Simulation summary

crystal & symmetry & system & functional & remark & result \\
\hline
ordered Ta₀.₅Nb₀.₅ & Pm3̄m & - & PET-OMAD-S (machine-learned potential) & - & volume 18 A^3/atom \\
Sc5AlN6 & C2/m & (100) surface, 20.1 Å film & PW91 & - & conduction band minimum below the vacuum level 3.3 eV \\
LaCo2B2 & I4/mmm & neutral La-on-Co antisite, 25-atom cell & PBEsol & - & average outward movement of the atoms coordinating the defect site 0.431 Å; maximum atomic displacement in the host lattice 0.446 Å \\
AgCuIn₄ & I422 & - & AM05 & doubtful: it includes the strain energy of another functional's geometry & E_f 0.0 eV per atom \\